We ran r2SCAN on the (110) surface of SrLaNiRuO6 (Pc) (remark: may be polar) and found that its surface energy is 1.47 J/m2.

When Zr6Cu7Zn16 (Fm-3m) is calculated with r2SCAN, the ρ_calc is 7.85 g/cc, the E_compound − E_competing phases is -7 meV per atom, the atomization energy per atom is 3.21 eV per atom and the electronic density of states at the Fermi level N(E_F) is 0.43 per eV per atom.

When ZrRhSb (F-43m) is calculated with the relaxation of a second structure type (r2SCAN), the change in DFT band gap on transformation to the ZrBeSi-type structure is -1.3 eV and the change in volume ΔV/V_0 upon adopting the ZrBeSi prototype structure is -10.4 %.

We ran G0W0 from r2SCAN on KLiTiF6 (P312) and found that its calculated difference between the direct and fundamental G0W0 band gaps without excitonic effects is 0.00 eV.